We ran r2SCAN meta-GGA on ZnMn4S8 (F-43m) and found that its interband part of Im ε(ω) at a photon energy of 3 eV is 8.0 and its interband part of Im ε(ω) at a photon energy of 5 eV is 5.7.
When MgGa (C2/m) is calculated with r2SCAN meta-GGA, the absorption cross section per unit volume of a small sphere in water from 400 to 700 nm is 7.0 μm²/μm³ and the absorption cross section per unit volume of a small sphere in water from 700 to 1350 nm is 1.6 μm²/μm³.
We ran r2SCAN meta-GGA on HfTiSnC (P63mc) and found that its Ti quadrupolar coupling constant CQ (absolute value) is 9.71 MHz, its highest NQR transition frequency for Ti is 2.08 MHz, its Vzz(Sn) is -29.0 ×10²¹ V/m², its EFG asymmetry parameter η at the Sn site is 0.00, its Vzz(C) is 0.17 ×10²¹ V/m² and its EFG asymmetry parameter η at the C site is 0.00.
When AsOF3 (P1) is calculated with r2SCAN+rVV10, the ΔE(VB1–VB2) is 0.33 eV.